Calculated properties

DFT (r2SCAN) predicts that ordered BeSnSb0.5P1.5 (C2) has a formation energy of -0.19 eV/atom. DFT (PBEsol) predicts that Ga2Al3O8 (C2/m) has a formation energy of -2.44 eV/atom. HSEsol predicts that Zn15SnTa8N24 (P1) has a formation energy of -0.58 eV/atom. r2SCAN+rVV10 gives NdBi3 (I4/mmm) a formation energy of -0.52 eV/atom.